Computed values

According to PBE0@PBE, the (001) face of orthorhombic barium dibromide (14.8 Å thick film) has an electron affinity χ of 1.23 eV.
At the PET-OMAD-S+D3(BJ) (machine-learned potential) level, In4AlGa3S3Se5 (space group Pm) shows a heat of formation of -0.53 eV per atom.
At the r2SCAN meta-GGA level, the (11-20) face of Ge1 Si4 Sn1 (space group P3m1) (H-terminated 6.1 Å slab) shows an electron affinity χ of 3.26 eV.
At the DFT-LDA level, a sheet of Cl18 Pb2 Si1 Zn3 shows a computed VBM–CBM gap of 1.30 eV.
At the DFT (PBEsol) level, the (110) surface of rock-salt TaC (space group Fm-3m) (4.7 Å film) shows a density of electronic states g(E) within roughly 0.2 eV on either side of the Fermi level of 0.677 states/eV per atom.
At the DFT (PBEsol) level, a Nb substitutional on W in a sheet of tungsten(IV) telluride (12.5% Nb substitution) shows a density of electronic states g(E) within roughly 0.4 eV on either side of the Fermi level of 0.257 states/eV per atom.
According to DFT (PBEsol), the (100) surface of Zn5SeTe4 (space group I-4) (9.5 Å film) has a surface energy of 0.62 J/m^2.
At the DFT (PBEsol) level, W substituting for Nb in Li2TaNbO6 (space group R3) (1 in 4) shows a length of lattice vector a of 5.141 Å, a cell length c of 13.75 Å, an average distance from the dopant site to its 6 nearest neighbors of 1.940 Å and a ΔV/V (per-atom volumes) of -0.154 %.